First-principles data

According to r2SCAN+U+rVV10, MoOCl3 [P21/c] has a mean atomic volume of 22.9 Å³ per atom.
At the DFT (r2SCAN) level, NbW14Mo [Cmmm] shows a mean atomic volume of 16.0 Å³ per atom.
At the DFT (r2SCAN) level, B2CrIr2Ti [P-62m, no. 189] shows a mean atomic volume of 11.3 Å³ per atom.
At the r2SCAN+U+rVV10 level, Br2CoFK [P2_1/m, no. 11] shows a mean atomic volume of 23.2 Å³ per atom.
According to r2SCAN+U, CoCrMg14O16 [P4/mmm, no. 123] has a mean atomic volume of 9.4 Å³ per atom.
According to r2SCAN+rVV10, Br3NW [P-1, no. 2] has a mean atomic volume of 27.6 Å³ per atom.
At the r2SCAN+U level, LiMgVF6 [P42nm] shows a mean atomic volume of 10.8 Å³ per atom.
At the DFT (r2SCAN) level, Ag2SF [Imma] shows a mean atomic volume of 16.3 Å³ per atom.
According to DFT (r2SCAN), Co3ZnZr4 [Pmm2, no. 25] has a mean atomic volume of 17.0 Å³ per atom.
At the DFT (r2SCAN) level, Co4FeSc [F-43m, no. 216] shows a mean atomic volume of 12.6 Å³ per atom.
According to DFT (r2SCAN), Ir2ThZn2 [P4/mmm, no. 123] has a mean atomic volume of 18.4 Å³ per atom.
According to DFT (r2SCAN), Ce2CmN3 [Immm] has a mean atomic volume of 16.2 Å³ per atom.
At the DFT (r2SCAN) level, PaPu2Zn6 [R-3m] shows a mean atomic volume of 18.6 Å³ per atom.
At the r2SCAN+rVV10 level, Ac4PtSe3 [Cmmm, no. 65] shows a mean atomic volume of 31.6 Å³ per atom.
At the DFT (r2SCAN) level, Nb6MoMn [I4/mmm] shows a mean atomic volume of 17.0 Å³ per atom.
At the r2SCAN+rVV10 level, Cl3FrH2 [C2/c, no. 15] shows a mean atomic volume of 24.4 Å³ per atom.